1. Ta2CuC (R-3m), (0001) surface: r2SCAN meta-GGA specific surface energy 1.99 J m⁻²
2. N₈Ti₇W (Fm3̄m), (100) face: DFT (PBEsol) specific surface energy 1.48 J m⁻²
3. magnesium ditelluride (MgTe₂) (Pnnm), (101) face: r2SCAN meta-GGA specific surface energy 0.24 J m⁻²
4. BeTe₈Zn₇ (F4̄3m), (210) face: r²SCAN+rVV10 specific surface energy 0.70 J m⁻²
5. HfO₄Sn (Pmc2₁), (011) face: r2SCAN meta-GGA specific surface energy 0.98 J m⁻²
6. As₄Br₂Cl₄F₇K₃O (P1), (11̄0) face: r2SCAN meta-GGA specific surface energy 0.18 J m⁻²
7. NbRu₂Ti (P4/mmm), (114) face: DFT (PBEsol) specific surface energy 2.73 J m⁻²
8. HfO₅Te (C2/c), (112̄) face: r2SCAN meta-GGA specific surface energy 0.96 J m⁻²